{"compound": "ordered AlSb0.5As0.5", "space_group": "#115", "system": "iodine dopant on an arsenic site, atomically ordered alloy, each species in equilibrium with its pure elemental phase", "method": "rev-vdW-DF2 with HSE06 band edges", "remark": "not converged with the cell's size; not checked against measurements", "defect formation enthalpy with the Fermi energy at midgap [eV]": 1.59, "favored charge state for the Fermi level at the gap center [e]": 2}
{"compound": "ordered GeSe0.25S0.75", "space_group": "#2", "system": "interstitial aluminum atom, atomically ordered alloy, each species in equilibrium with its pure elemental phase", "method": "rev-vdW-DF2 with HSE06 band edges", "remark": "a lower state may be missing; not checked against measurements", "defect formation enthalpy with the Fermi energy at midgap [eV]": 0.71, "favored charge state for the Fermi level at the gap center [e]": 1}
{"compound": "luzonite Ga3AlAs4", "space_group": "P-43m", "system": "Be on Al's site, an ordered alloy, with the pure elements as reservoirs", "method": "HSE06", "remark": "not checked against measurements", "defect formation enthalpy with the Fermi energy at midgap [eV]": 0.66, "favored charge state for the Fermi level at the gap center [e]": -1, "energy of formation for net charge -1 with the electron chemical potential at the VBM [eV]": 1.49}
{"compound": "Pb2ZrTiO6 (PZT 50/50)", "space_group": "#160", "system": "interstitial manganese atom, atoms exchanged with reservoirs of the pure elements", "method": "rev-vdW-DF2 with HSE06 band edges", "remark": "a lower state may be missing; not checked against measurements", "defect formation enthalpy with the Fermi energy at midgap [eV]": -0.06, "favored charge state for the Fermi level at the gap center [e]": 3}